Computed values

compound; space group; system; method; remark; result
beta-Ga2O3; -; N replacing O (N_O), charge 0, spin 1/2, on the O site with 3 Ga at a mean 1.87 Å, about Cs symmetry, nucleus: N with 3 Ga at 1.88 to 1.96 Å, part of the defect and with the most spin; r2SCAN on HSE06 geometries; in a test radical the isotropic part was over 25% off the all-electron value; "isotropic hyperfine parameter A_iso of ¹⁴N 61.6 MHz; dipolar hyperfine coupling T of ¹⁴N (A∥ = A_iso + 2T) 41.1 MHz"
threefold-coordinated Ge with two Si and one Ge neighbours and an unpaired dangling bond, near SiO2 on relaxed Si0.5Ge0.5(001); -; 0.9 Å into the Si0.5Ge0.5 from interface 1, total charge 0, reaction: Ge• + HF → Ge-F + H; RPBE + transition-state theory with a kT/h prefactor; "one path at one site in one model; the released atom ends up bonded, not free; the products have a lower arrangement; not checked against measurements"; "log10 of the ZPE-corrected reverse rate constant in s⁻¹ at 125 °C 3.7; log10 of the ZPE-corrected reverse rate constant in s⁻¹ at 400 °C 7.7"
bare Ru(0001); -; "reaction MoCl5 → MoCl4* + Cl* at a full inhibitor layer of ethanol (bound by EtOH → C2H5O* + ½ H2; 5.7 per nm²), less one molecule per cell,, 1.57 nm² cell"; optB88-vdW//r2SCAN+rVV10; "not checked against measurements; an unconfirmed saddle; the inhibitors move aside, over an unknown barrier"; "ΔE_TS (vs. separated reactants) -3.71 eV; activation barrier from the adsorbed state 0.54 eV; ΔE_TS = E_TS(with inhibitor) − E_TS(without inhibitor), best site on each surface 1.25 eV"
a-C:H with 36 at.% H (modeled as C96H54); -; one Cl2 molecule, guest in the most stable position of one cell, its centre 1.62 Å from the nearest atom of the empty glass, nearest guest–host pair Cl–H at 2.01 Å; r2SCAN+rVV10; "not checked against measurements; the glass is a bond-switching model; for the intact gas, which may also react with the glass"; "energy of solution from the gas phase (negative if energetically favourable) 1.59 eV; ZPE term in the dissolution energy 0.04 eV"
Al4Ca; No. 139; substitutional Ca (Ca_Al) in the off-centre configuration, Wyckoff position 4e (Al); PBEsol + dilute-defect thermodynamics; "not checked against measurements; may depend on the cell's size"; E_f,eff (low T, stoichiometric composition) 3.70 eV
V on free-standing 1L h-BN with a single-ring hexavacancy; -; where the atom settles on the sheet; r2SCAN+rVV10; -; "Bader charge on the V atom 1.21 e; Hirshfeld atomic spin moment, V 2.61 Bohr magnetons; net spin moment 3 Bohr magnetons; nearest-neighbour V–N distance 2.03 Å; nearest-neighbour V–B distance 2.29 Å"
OH/H-terminated Si(100)-(2×1) (one of each per dimer, all OH on the same side of the dimer row); -; "O atom (bonded to C and Al; accepting an H bond from O) of intact adsorbed AlMe2(OiPr), 0.85 nm⁻² coverage"; HSE06 ΔSCF on r2SCAN+rVV10 geometries; its lab check passed, but had no case like this; O 1s core ionization energy (relative to the vacuum level of the surface with no adsorbate, calibrated using one experimental peak) 535.30 eV
GaN(0001) with 0.75 ML NH2 and 0.25 ML NH3 on the top-layer Ga atoms; -; "band of the wag of NH2 bonded to Ga (mixed with the torsion of NH3 bonded to Ga; the 2nd highest in wavenumber of 3 such; 3 modes per cell), supercell cross-section 1.0 nm²"; GGA-PBEsol; "not checked against measurements; the slab has an unscreened polarization field; rough, from few k-points"; infrared intensity per cell, sum of the two in-plane polarizations 140 km/mol